{"formula": "monoclinic Ag5In3O4", "sg": "#12", "xc": "GGA-PBEsol", "remark": "doubtful: it includes the strain energy of another functional's geometry", "formation energy [eV per atom]": -0.18}
{"formula": "Y6ScInN8", "sg": "C2/m", "xc": "GGA-PBEsol", "formation energy [eV per atom]": -1.64}